Formula  Symmetry  Theory  Remark  Enthalpy of mixing ΔH_mix from the Fm-3m end members HfN and HfC [meV atom⁻¹]
Hf4CN3  Pm-3m  WC  doubtful: it includes the strain energy of another functional's geometry  -46.18